monoclinic HfO2 (P21/c), interstitial B, net spin 0 μB at charge +3 and 1 μB at charge +2, in a metastable form at charge +2 / HSE06 hybrid DFT (remark: one charge is never the lowest (negative U)) / mass-weighted displacement ΔQ between the charge states (+3/+2) 2.95 amu^½ Å / largest displacement of an atom between the charge states (+3/+2) 0.15 Å
MgO (Fm3̄m), primary O recoil, single 35.7 eV recoil along [0.59 -0.85 -1] in a 184-atom cell at 0 K, 6-fold Mg coordination, launched 46° from the vector to a bonded neighbour, initial line of flight passing 0.8 Å from the Mg atom 3.5 Å ahead / r²SCAN molecular dynamics / distance of the struck atom from its site (at 2.71 fs) 0.56 Å / distance of the struck atom from its site (at 3.8 fs) 0.77 Å / distance of the struck atom from its site (at 5.48 fs) 1.09 Å / distance of the struck atom from its site (at 8.47 fs) 1.61 Å / distance of the struck atom from its site (at 12.52 fs) 2.24 Å / distance of the struck atom from its site (at 18.33 fs) 2.75 Å
amorphous SiO2 with one OH group to six Si (modelled as Si36O75H6), one CO molecule, at one cell's bottleneck, in a ring of 7 Si and 7 O atoms, centred 2.08 Å from the nearest atom of the undisturbed glass, closest contact O to O 2.45 Å / PBE0-D3(BJ) on r²SCAN+rVV10 geometries (remark: not checked against measurements; the glass is a bond-switching model) / barrier to permeation (highest point of the easiest path through the glass, relative to the free gas) 1.05 eV / barrier to diffusion (highest point of the easiest path through the glass, relative to the lowest site) 1.31 eV
initially bare TiN(111), ending in Ti, after replacing 6.5 N per nm² by 3 Cl each, removal of one surface atom as TiCl4(g), 0.93 nm² slab cell / RPBE//r²SCAN+rVV10 (remark: not checked against measurements; a rebuilt layer, which a real surface needn't reach; an upper bound; r2SCAN+rVV10's magnetism here may be an artefact; the slab may be too thin) / removal energy (at the easiest site found, with any ligands taken from the surface) -0.03 eV
beryllium–argon neutral-atom pair in isolation, for the lowest state found, signed by the polarity of the argon end / scalar-relativistic r²SCAN / dipole moment (0.07 Å apart) 2.16 D / dipole moment (0.1 Å apart) 2.63 D / dipole moment (0.125 Å apart) 2.57 D / dipole moment (0.15 Å apart) 2.54 D / dipole moment (0.2 Å apart) 2.49 D / dipole moment (0.25 Å apart) 2.35 D
vacuum-separated ZrO₂ (001) slab containing 8 cation layers and constructed from the monoclinic structure (space group P21/c), 2 H₂O adsorbed on each surface per 27 Å² cell / one-shot HSE06 on r²SCAN+rVV10 orbitals and geometries (remark: not checked against measurements; sensitive to the arrangement of H; the k-mesh can miss a band edge) / electron affinity (from the bulk band edge, mean of both faces) 1.81 eV
otherwise adsorbate-free Si(001)-(2×1), reaction GeH3* → GeH2* + H* (decomposition of an adsorbed fragment; the group's H moves to a surface Si atom that is bonded to its site, and its Ge atom bonds to a surface Si atom that is bonded to its site) at neighbouring atoms of two dimers in one row (Si-GeH3 and Si-H), in-plane supercell area 2.36 nm² / RPBE//r²SCAN+rVV10 (remark: not checked against measurements; a state with two lone dangling bonds may have a lower, spin-polarized form; the path was followed in a higher electronic state) / reaction energy -0.07 eV
amorphous In-Ga-Zn-O (In:Ga:Zn = 4:1:1), In atom (with a share of the trapped electrons; neighbours O at 2.22, 2.26, 2.30, 2.34 and 2.35 Å; nearest metal Zn at 2.60 Å; 2.82 Å from the defect) at interstitial H (charge -1; as a hydroxyl; nearest metals Zn at 2.5 Å, In at 2.8 Å, In at 2.8 Å, Ga at 3.0 Å and Ga at 3.1 Å) / LAK on r²SCAN geometries (remark: such values missed their lab check, which had only other elements; a learned potential made the glass; it may ionize in a larger cell; metals trap two of the electrons, and in HSE06 such forms are almost never as stable as charge +1) / quadrupole coupling C_Q of ¹¹⁵In -285 MHz / field-gradient asymmetry η 0.67
NiAl (Pm3̄m), [11̄1]-oriented step edge on the (110) face, unreconstructed, monatomic step, from vicinal (5 4 1̄), terrace width 10.5 Å / r²SCAN+rVV10 on rescaled PBEsol geometries (remark: this method missed its lab check) / step formation energy per period 753 meV / step formation energy per length 152.2 meV/Å
bare W(110) surface, reaction [C2H5S]* + HfCl4 → Cl* + [C2H5S]HfCl3 at a full inhibitor layer of ethanethiol (bound by EtSH → C2H5S* + ½ H2; 6.1 per nm²), in-plane cell area 1.48 nm² / r²SCAN+rVV10 (remark: not checked against measurements; the separated products may be too high) / reaction energy (from the separated reactants to the separated products) 1.50 eV
gas-phase dissociative ionization e⁻ + SiH2(OMe) → SiH(OMe)⁺ + H + 2 e⁻ / PBE0-D3(BJ)//ωB97X-D3(BJ) (remark: not checked against measurements) / thermochemical threshold energy at 0 K 10.68 eV
iodine–iridium neutral-atom pair in isolation, lowest electronic state found, unrestricted calculation / scalar-relativistic ωB97M-V (remark: unlike r2SCAN's) / net number of unpaired spins (0.4 Å apart) 0.00 / net number of unpaired spins (1.2 Å apart) 0.00
SiBr₂* on Mo(110) / detailed balance with unit sticking on rev-vdW-DF2 (remark: this method missed its lab check on binding energies; some starts fell apart, so it may be short-lived) / log10 of the desorption rate constant in s⁻¹ (200 °C) -17.5 / log10 of the desorption rate constant in s⁻¹ (300 °C) -11.6 / log10 of the desorption rate constant in s⁻¹ (400 °C) -7.4
amorphous InGaZnO4 (cooled at 270 K/ps), O atom (bonded to 2 In, 1 Ga and 1 Zn at 1.82 to 2.25 Å), defect-free, quenched sample 8 / LAK on r²SCAN geometries (remark: such values missed their lab check; a learned potential made the glass) / quadrupole coupling C_Q of ¹⁷O -3.42 MHz
oxygen–selenium neutral-atom pair in isolation, lowest state found, head-on (180° c.m. scattering), c.m. energies / scalar-relativistic PBE0 (remark: not checked against measurements) / distance of closest approach (at 1 eV) 1.286 Å / distance of closest approach (at 3 eV) 1.247 Å / distance of closest approach (at 10 eV) 1.155 Å / distance of closest approach (at 30 eV) 1.019 Å / distance of closest approach (at 100 eV) 0.824 Å / distance of closest approach (at 300 eV) 0.613 Å
corundum (Al₂O₃), Sb substituting for Al (Sb(Al)), M_tot = 0 μ_B at q = 0, M_tot = 1 μ_B at q = -1 / HSE06 hybrid DFT (remark: from an extrapolated curve; such barriers missed their lab check, and real ones can be far lower) / classical capture barrier from the configuration-coordinate curves (electron capture at charge 0) 0.05 eV / Marcus capture barrier (electron capture at charge 0) 0.04 eV